DFT results

With HSE, we obtain for a defect pair of a F-on-O substitution and a F-on-O substitution in ferroelectric orthorhombic hafnium oxide (charge -1, spin 1/2, on the O site with 3 Hf at a mean 2.10 Å and the O site with 4 Hf at a mean 2.18 Å, about C1 symmetry, nucleus: Hf with 7 O at 2.03 to 2.27 Å, 5.87 Å from the atom with the most spin) (remark: hardly checked against measurements for such a metal; this charge is never the stable one; the electron may be partly the host's own; the orbital term is left out, and may be large; the isotropic part lacks core polarization) an isotropic component of the ¹⁷⁷Hf hyperfine tensor of 8.98 MHz and a dipolar ¹⁷⁷Hf hyperfine coupling constant T (A∥ = a_iso + 2T) of 0.33 MHz.